Calculated properties

1. Ag2Ir3O8 in C2/m: HSE06 hybrid DFT theoretical least direct gap 0.75 eV
2. Ca2Ni4Ge3Si in P-4m2: r2SCAN meta-GGA mean Bader charge (Ca) 1.39 e, mean Bader charge (Ni) -0.48 e, mean Bader charge (Ge) -0.31 e, mean Bader charge (Si) 0.05 e
3. LaPd2Zn4 in P42/mnm: r2SCAN meta-GGA permittivity at 633 nm (ε1) -5.0, permittivity at 633 nm (ε2) 20
4. Ca3PtGa3Ge2 in P-62m: r2SCAN meta-GGA (remark: metallic, and in good metals electrons carry most of the heat) bulk over shear modulus 1.44, longitudinal sound speed 4.75 km/s, transverse sound speed 2.85 km/s, mean sound speed 3.15 km/s, Debye temperature 345 K, minimum lattice thermal conductivity 0.79 W/(m K)
5. rhombohedral At2 Dy2 Si1 in R-3m: HSE06 hybrid DFT (remark: 4f levels left out) theoretical band gap 0.4 eV
6. tetragonal Mo1 Pd1 Ta6 in I4/mmm: r2SCAN meta-GGA quadrupole coupling size (Pd) 34.8 MHz, highest NQR line (Pd) 10.4 MHz
7. ZnScInTe3 in Cmcm: r²SCAN+rVV10 bulk over shear modulus 2.07, longitudinal sound speed 2.91 km/s, transverse sound speed 1.58 km/s, mean sound speed 1.76 km/s, Debye temperature 171 K, minimum lattice thermal conductivity 0.36 W/(m K)
8. triclinic PtC₈H₁₂S₄ in P-1: r²SCAN+rVV10 shifted to the HSE06 gap refractive index at 589 nm (at 34° from b) 0.10, refractive index at 589 nm (at 59° from b) 1.64, refractive index at 589 nm (at 14° from a) 2.29